DFT results

- CH3CH2I adsorbed on (0001)-oriented Ru precovered with ethylbenzene at 1.3 × 10¹⁴ molecules/cm², 1.59 nm² cell, PhEt: ethylbenzene: rev-vdW-DF2 Bader charge on the adsorbate (net) 0.04 e, work-function difference between the surface with and without the adsorbate -0.34 eV, highest harmonic wavenumber of the adsorbate 3037 cm⁻¹
- MoBr4 adsorbed on Mo(110) with a precoverage of 7.1 CH3 nm⁻², 1.12 nm² cell: rev-vdW-DF2 Bader charge on the adsorbate (net) -1.02 e, work-function difference between the surface with and without the adsorbate 1.33 eV, highest harmonic wavenumber of the adsorbate 253 cm⁻¹
- Ir(EtCp)(cod) adsorbed on Ir(111) precovered with 3.7 CO per nm², 1.61 nm² cell, cod: 1,5-cyclooctadiene: rev-vdW-DF2 Bader charge on the adsorbate (net) 0.34 e, work-function difference between the surface with and without the adsorbate -1.14 eV, highest harmonic wavenumber of the adsorbate 3167 cm⁻¹